rev-vdW-DF2 run on Rh(CH2CHCH2)(CO)/Rh(111) finished: minimum Rh(ads)-Rh(surf) bond distance = 2.50 Å, smallest bond length between C of the adsorbate and Rh of the surface = 1.95 Å, max. Rh-C bond length (adsorbate) = 2.17 Å, C-C bond length of the adsorbed species = 1.42 Å, d(C–O) in the adsorbate = 1.18 Å